With DFT-LDA, we obtain for TaV4Ni (Cmmm) (remark: doubtful: it includes the strain energy of another functional's geometry) an energy of mixing from V5Ni and Ta5Ni in the Cmmm structure of 18.28 meV/atom.
With DFT-LDA, we obtain for NiVTa₄ (Amm2) (remark: doubtful: it includes the strain energy of another functional's geometry) an energy of mixing from V5Ni and Ta5Ni in the Cmmm structure of 7.922 meV/atom.